Calculated properties

crystal & symmetry & system & method & remark & result \\
\hline
Sc4MoAl3 & I4/mmm & - & r²SCAN & doubtful: the average over energy may be far from the value at the Fermi level itself, and can even change the other way & density of states within about 0.4 eV of the Fermi level 0.593 states/eV per atom \\
Ti2Ge & I4/mmm & (001) surface, 7.1 Å film & HISS & - & density of states within about 0.2 eV of the Fermi level 0.759 states/eV per atom \\
Lu$_4$PtCd & F-43m, No. 216 & V$_{Cd}^{0}$, 24-atom cell, from the pure elements & WC & doubtful: it includes the strain energy of another functional's geometry & defect formation energy 2.32 eV \\
MgHg$_2$S$_3$ & Cmc2$_1$, No. 36 & - & PET-MAD-S 1.6 (machine-learned potential) & - & volume 25.0 Å³ per atom \\
(100) Zr$_3$FeCu surface & C2/m, No. 12 & 15.7 Å film & PBEsol & - & surface energy 1.87 J/m² \\
ZrAu$_2$ & I4/mmm, No. 139 & - & r2SCAN+SOC & - & density of states within about 0.2 eV of the Fermi level 0.529 states/eV per atom; mean Fermi velocity 2.521 10⁵ m/s \\
Ba8ZnGa2 & C2/m & - & PBEsol & - & lattice constant a 20.43 Å; lattice constant b 5.710 Å; lattice constant c 7.859 Å; density 4.928 g/cm³; mean distance to the nearest neighbour 3.366 Å; β of the conventional cell 106.7 ° \\
(11-20) Ta$_3$TiC$_2$Sn$_2$ surface & P3m1, No. 156 & 8.0 Å film & PBEsol & - & work function 4.05 eV \\
CrPd$_8$ & I4/mmm, No. 139 & - & HSE06 & not the ground state & density of states within about 0.2 eV of the Fermi level 0.626 states/eV per atom; spin polarisation near the Fermi level 65.46 %; largest spin moment on one atom 3.645 μB \\
(101) Zr$_4$ZnSb surface & P4/mcc, No. 124 & 8.6 Å film & PET-MAD-S 1.6 (machine-learned potential) & - & surface energy 1.52 J/m² \\
(100) V$_8$Mo surface & I4/mmm, No. 139 & 13.4 Å film & r2SCAN+SOC & - & work function 3.74 eV \\
LiSbS$_2$ & R-3, No. 148 & - & PBEsol & - & calculated widest gap near the Fermi level 0.922 eV; calculated gap between filled and empty levels 0.922 eV \\